[r2SCAN] rock-salt TiN in Fm-3m, dilute Pd solute (remark: it replaces Ti): strongest solute–vacancy binding energy among neighboring sites = 2.59 eV
[r2SCAN] θ-CuAl2 in I4/mcm, dilute Y solute (remark: it replaces Al): strongest solute–vacancy binding energy among neighboring sites = 1.41 eV